Computed values

crystal	space group	case	functional	remark	result
TaNb₃Se₂	P4mm	-1.5% biaxial strain in the (001) plane	vdW-DF-cx	-	N(E) within ~0.2 eV of E_F 0.697 states/eV per atom; E_strained − E_unstrained 9.354 meV/atom; mean in-plane stress (negative in compression) -5.165 GPa
Y4Ti4Si3Ge	I4mm	-	PET-OMat-S (machine-learned potential)	without LO-TO splitting	highest-frequency Γ mode without LO–TO splitting 295 cm^-1
EuCa₂Zn₂	Cmmm	-	PBEsol	without LO-TO splitting	highest-frequency Γ mode without LO–TO splitting 178 cm^-1
Li₂ZnSi	F4̄3m	-	PET-OMAD-S (machine-learned potential)	-	ΔE_f -0.29 eV per atom